First-principles data

With MACE-MPA-0 (machine-learned potential), we obtain for orthorhombic KRb₂As (space group Cmcm) a volume per atom of 41.4 A^3/atom.
With HSE06 hybrid DFT, we obtain for the (0001) face of trigonal Ag₂Au₇ (space group P-31m) (14.2 Å film) a calculated energy gap of 0.00 eV.
Calculations on the (010) face of monoclinic PdIrLa₂ (space group P2₁/m) (8.7 Å film) with r2SCAN meta-GGA yield a work function φ of 2.97 eV.
With r2SCAN meta-GGA, we obtain for the point defect Hg(Zn) (site 2 of 2) in orthorhombic Zn₂CdTe₃ (space group C222₁) (1 in 8) an energy of substitution of 0.75 eV.
With optPBE-vdW, we obtain for the point defect Al(Zn) in rhombohedral ZnRh₄Hf₂Sc (space group R-3m) (1 in 4) an energy of substitution of -0.60 eV.
With DFT-LDA, we obtain for the (100) face of tetragonal CdK₂GeO₄ (space group I-4) (14.7 Å film) a calculated energy gap of 1.89 eV.
Calculations on the (11-20) surface of CsMnInCl6 (space group P312) (6.5 Å film) with HSE06 hybrid DFT yield a maximum local spin moment of 4.471 μ_B.
With HSE06 hybrid DFT, we obtain for triclinic AuK₂I₂Br₃ (space group P1) (remark: doubtful) a m_h* (harmonic average over directions) of 0.279 m_e.
Calculations on monoclinic HgCd₂C₃N₆ (space group C2/m) with GGA-PBEsol (remark: doubtful) yield a m_h* (harmonic average over directions) of 0.753 m_e.
Calculations on the (001) surface of Ca5Au2 (space group C2/c) (3.8 Å film) with r2SCAN meta-GGA yield a work function φ of 2.70 eV.
Calculations on the point defect Hf(Sc) in tetragonal Au₂RhSc (space group I4/mmm) (1 in 9) with GGA-PBEsol yield an energy of substitution of -0.16 eV.
Calculations on Cr substituting for Ge (site 1 of 2) in SnGe2Si3N8 (space group Pm) (1 in 4) with r2SCAN meta-GGA yield a total magnetization of the cell of 2 μ_B and a maximum local spin moment of 1.896 μ_B.